Simulation summary

(100)-oriented TaMoC2 surface (Imm2), 7.4 Å thick by r2SCAN -> work function Φ 4.1 eV
(101)-oriented CoNiSi4 surface (P4/mmm), 12.3 Å thick by PBEsol -> work function Φ 5.0 eV
ZrSn2 (Fddd), (010) surface, 12.1 Å film by r2SCAN -> work function Φ 4.5 eV
(010)-oriented orthorhombic platinum silicide surface, 9.1 Å thick by PBEsol -> work function Φ 5.0 eV; vs lab value: PtSi (Pnma): work function = 5.4 eV (approximate mid-value of reported values)
(0001)-oriented C40 chromium disilicide surface, 4.2 Å thick by BLYP (remark: doubtful) -> work function Φ 4.0 eV; vs lab value: CrSi2 (P6222): work function = 3.9 eV (approximate mid-value of reported values)
(11-20)-oriented layered LiTiO2 surface (R-3m), 8.6 Å thick by PBEsol -> work function Φ 2.9 eV
IrO2 (P42/mnm), (100) surface, 6.8 Å film by PBE -> work function Φ 6.3 eV
InGaP2 (R-3m), (11-20) surface, 3.7 Å film by LDA -> work function Φ 4.9 eV